Computed values

Within harmonic transition-state theory on rev-vdW-DF2, the decomposition of N2H4* into NH2NH* and H* over Ir(211) with MeCp preadsorbed at 1.6 × 10¹⁴ cm⁻² (cell cross-section 1.82 nm^2) (remark: this method missed its lab check on clean surfaces' barriers; any barrier to entering the layer is left out) is found to have a log10 of the reactive uptake coefficient at 300 °C, excluding site blocking by the layer of 0.0.
ZnSe (space group F-43m) doped with 6.9×10²⁰ cm⁻³ Na occupying 3.12% of the Zn sublattice (neutral dopants in a periodic supercell, undoped r2SCAN lattice parameters, without SOC) was studied in LAK on r2SCAN geometries (remark: the same calculation in HSE06 missed its lab check), where its optical band gap widening of the undoped host with the same number of holes in the rigid-band model equals 0.270 eV, its optical m* (undoped host, RBA, same hole density p) equals 0.718 m_e and its ħω_p (unscreened, undoped host in the RBA, equal hole density) equals 1.15 eV.